Task: estimate the PET-OMat-S (machine-learned potential) result for Zn3CdSe2S2 in Pm.
Answer: mean atomic volume 23.3 Å3/atom

Task: estimate the PBEsol result for GeSi₂ in C2/m, monoclinic.
Answer: mean atomic volume 21.0 Å3/atom